First-principles data

β-Ga2O3 [C2/m], Zn on Ga's site, charge +1, spin 1, on the Ga site with 4 O at a mean 1.84 Å, about Cs symmetry, nucleus: O with 3 Ga at 1.87 to 2.03 Å, 2.37 Å from the atom with the most spin, mean of 2 alike / hybrid DFT (HSE06) / a_iso(¹⁷O) -27.3 MHz / ¹⁷O axial hyperfine parameter b with A∥ = a + 2b -19.9 MHz / ¹⁷O quadrupolar coupling constant CQ 1.28 MHz / ηQ 0.18 / integrated spin magnetization in the atom's Voronoi volume 0.234 electrons / PAW-sphere s spin population of the atom 0.008 electrons
argutite (GeO2), O-site N, charge +2, spin 1/2, about C1 symmetry, nucleus: O with 3 Ge at 1.86 to 1.90 Å, 2.49 Å from the atom with the most spin / DD-PBE0 on HSE06 geometries (remark: this charge is never the stable one) / a_iso(¹⁷O) -1.73 MHz / ¹⁷O axial hyperfine parameter b with A∥ = a + 2b -2.46 MHz / ¹⁷O quadrupolar coupling constant CQ 7.82 MHz / integrated spin magnetization in the atom's Voronoi volume 0.010 electrons
sinoite (Si2N2O), H interstitial next to O-site F, charge -1, spin 1/2, about Cs symmetry, nucleus: O with 2 Si at 1.63 Å, 3.66 Å from the atom with the most spin / PBEsol on HSE06 geometries (remark: this charge is never the stable one) / a_iso(¹⁷O) -3.69 MHz / ¹⁷O axial hyperfine parameter b with A∥ = a + 2b -1.86 MHz / ¹⁷O quadrupolar coupling constant CQ -4.77 MHz / integrated spin magnetization in the atom's Voronoi volume 0.011 electrons
sapphire (Al2O3), Al-site Sb, charge -3, spin 1/2, about C1 symmetry, nucleus: O with 4 Al at 1.82 to 2.00 Å, 3.0 Å from the atom with the most spin / DD-PBE0 on HSE06 geometries (remark: this charge is never the stable one) / a_iso(¹⁷O) -97.5 MHz / ¹⁷O axial hyperfine parameter b with A∥ = a + 2b -7.52 MHz / ¹⁷O quadrupolar coupling constant CQ 2.27 MHz / integrated spin magnetization in the atom's Voronoi volume 0.084 electrons
monoclinic ZrO2, oxygen divacancy, charge +1, spin 1/2, on the O site with 4 Zr at a mean 2.21 Å and the O site with 3 Zr at a mean 2.09 Å, about C1 symmetry, nucleus: O with 4 Zr at 2.14 to 2.30 Å, 6.09 Å from the atom with the most spin / r2SCAN on HSE06 geometries (remark: in a test radical the isotropic part was over 25% off the all-electron value) / a_iso(¹⁷O) -13.2 MHz / ¹⁷O axial hyperfine parameter b with A∥ = a + 2b -1.46 MHz
monoclinic HfO2, Ti interstitial, charge +1, spin 1/2, about Ci symmetry, nucleus: O with 1 Ti at 2.02 Å and 3 Hf at 2.15 to 2.17 Å, 2.02 Å from the atom with the most spin, mean of 2 alike / hybrid DFT (HSE06) / a_iso(¹⁷O) 1.17 MHz / ¹⁷O axial hyperfine parameter b with A∥ = a + 2b -3.90 MHz / ¹⁷O quadrupolar coupling constant CQ 1.20 MHz / ηQ 0.65 / integrated spin magnetization in the atom's Voronoi volume 0.035 electrons / p contribution to the site's PAW-sphere spin magnetisation 0.009 electrons
MgO [#225], Mg-site B, charge 0, spin 1/2, about C3v symmetry, nucleus: O with 1 B at 1.53 Å and 5 Mg at 2.09 to 2.38 Å, 1.53 Å from the atom with the most spin, mean of 3 alike / r2SCAN on HSE06 geometries (remark: in a test radical the isotropic part was over 25% off the all-electron value) / a_iso(¹⁷O) -68.3 MHz / ¹⁷O axial hyperfine parameter b with A∥ = a + 2b -5.98 MHz
zincite (ZnO), native Zn interstitial next to O-site N, charge +2, spin 1/2, about C1 symmetry, nucleus: O with 4 Zn at 1.94 to 1.99 Å, 3.18 Å from the atom with the most spin / PBEsol on HSE06 geometries / a_iso(¹⁷O) -5.69 MHz / ¹⁷O axial hyperfine parameter b with A∥ = a + 2b -8.58 MHz / ¹⁷O quadrupolar coupling constant CQ -0.57 MHz / integrated spin magnetization in the atom's Voronoi volume 0.052 electrons
low quartz (SiO2), native O interstitial next to Si-site Zr, charge +2, spin 1, about C1 symmetry, nucleus: O with 1 O at 1.22 Å, part of the defect and with the most spin / r2SCAN on HSE06 geometries (remark: in a test radical the isotropic part was over 25% off the all-electron value) / a_iso(¹⁷O) -60.2 MHz / ¹⁷O axial hyperfine parameter b with A∥ = a + 2b 54.2 MHz
InGaZnO4 [P2/m], Fe on Ga's site, Ga and Zn ordered in rows, charge +1, spin 2, about Cs symmetry, nucleus: O with 1 Fe at 1.83 Å and 2 Zn at 2.00 Å, 1.83 Å from the atom with the most spin / PBEsol on HSE06 geometries / a_iso(¹⁷O) -10.6 MHz / ¹⁷O axial hyperfine parameter b with A∥ = a + 2b 0.82 MHz / integrated spin magnetization in the atom's Voronoi volume 0.218 electrons
antiferrodistortive SrTiO3, Ti-site Mg, charge -1, spin 1/2, about C1 symmetry, nucleus: O with 1 Ti at 1.95 Å, 1 Mg at 2.10 Å and 2 Sr at 2.57 to 2.61 Å, with the most spin / hybrid DFT (HSE06) (remark: this charge is never the stable one; some of the distortion may be the host's own) / a_iso(¹⁷O) -40.6 MHz / ¹⁷O axial hyperfine parameter b with A∥ = a + 2b -81.3 MHz / ¹⁷O quadrupolar coupling constant CQ -9.50 MHz / ηQ 0.15 / integrated spin magnetization in the atom's Voronoi volume 0.524 electrons / PAW-sphere s spin population of the atom 0.009 electrons
hexagonal La2O3 [#164], native O interstitial next to a H interstitial, charge 0, spin 1/2, about Cs symmetry, nucleus: O with 1 O at 2.02 Å and 4 La at 2.32 to 2.54 Å, with the most spin / DD-PBE0 on HSE06 geometries (remark: this charge is never the stable one) / a_iso(¹⁷O) -97.4 MHz / ¹⁷O axial hyperfine parameter b with A∥ = a + 2b -80.5 MHz / ¹⁷O quadrupolar coupling constant CQ -7.51 MHz / integrated spin magnetization in the atom's Voronoi volume 0.497 electrons
HfZrO4 [#7], Hf-site Cu, polar orthorhombic phase, Hf and Zr in alternate (001) planes, charge -2, spin 1/2, about C1 symmetry, nucleus: O with 1 Hf at 2.11 Å, 2 Zr at 2.12 to 2.21 Å and 1 Cu at 2.19 Å, 2.19 Å from the atom with the most spin / PBEsol on HSE06 geometries / a_iso(¹⁷O) -26.1 MHz / ¹⁷O axial hyperfine parameter b with A∥ = a + 2b -11.7 MHz / ¹⁷O quadrupolar coupling constant CQ -0.84 MHz / integrated spin magnetization in the atom's Voronoi volume 0.071 electrons
HfSiO4 [I41/amd], vacancy of O next to a vacancy of O, charge +1, spin 1/2, about C2v symmetry, nucleus: O with 1 Si at 1.63 Å and 2 Hf at 2.14 to 2.22 Å, 3.51 Å from the atom with the most spin, mean of 4 alike / r2SCAN on HSE06 geometries (remark: in a test radical the isotropic part was over 25% off the all-electron value) / a_iso(¹⁷O) -5.18 MHz / ¹⁷O axial hyperfine parameter b with A∥ = a + 2b -1.88 MHz
C-type Y2O3, native O interstitial, charge -1, spin 1/2, about C1 symmetry, nucleus: O with 4 Y at 2.23 to 2.30 Å, 2.71 Å from the atom with the most spin / DD-PBE0 on HSE06 geometries (remark: this charge is never the stable one) / a_iso(¹⁷O) -9.66 MHz / ¹⁷O axial hyperfine parameter b with A∥ = a + 2b -7.46 MHz / ¹⁷O quadrupolar coupling constant CQ -0.80 MHz / integrated spin magnetization in the atom's Voronoi volume 0.041 electrons